Computed values

formula, space group, system, functional, remark, electron affinity [eV]
wurtzite-derived Mg2SbN3, -, "(100) surface plane, film thickness 15.4 Å", LDA, -, 3.6
Sb6S4Se2Te3, No. 8, "atomically thin sheet, 1 monolayer", HSE06+D3(BJ), doubtful, 4.3
CdHg2S3, No. 44, "(100) surface plane, film thickness 6.2 Å", HSE06, -, 4.2
Ga3As2Sb, No. 36, "(110) surface plane, film thickness 4.0 Å", GGA-PBEsol, -, 3.7
HgZn3STe3, No. 38, "(010) surface plane, film thickness 8.5 Å", HSE06, -, 4.6
Cs2MgBr4, No. 139, "(100) surface plane, film thickness 5.4 Å", SCAN+rVV10, -, 1.4
CrAlF6, R-3, "(11-20) surface, 9.9 Å film", r²SCAN, -, 6.2
ordered Mg0.25Zn0.75Te, No. 156, "(11-20) surface plane, film thickness 4.3 Å", LDA, -, 3.0
B4PAsSb2, No. 160, "(11-20) surface plane, film thickness 7.0 Å", GGA-PBEsol, -, 4.8
Bi2STeI2, No. 6, "atomically thin sheet, N = 2 layers", LDA, doubtful, 5.4
ordered Sc0.5Al0.5N, No. 129, "(001) surface plane, film thickness 8.4 Å", HSE06, -, 1.7
ZrP2O6F2, -, "neutral O vacancy in a sheet, 33 atoms/cell", HISS, doubtful, 3.1
MgCdTe2, R3m, "(11-20) surface, 4.6 Å film", HSE12, -, 2.9
AuSnSbTe3, No. 11, "(010) surface plane, film thickness 4.3 Å", vdW-DF2, -, 4.2
SrTe2, I4/mcm, "(100) surface, 10.4 Å film", N12-SX, -, 3.3
CdSnGe2O6, No. 15, "(010) surface plane, film thickness 10.0 Å", r²SCAN, -, 3.9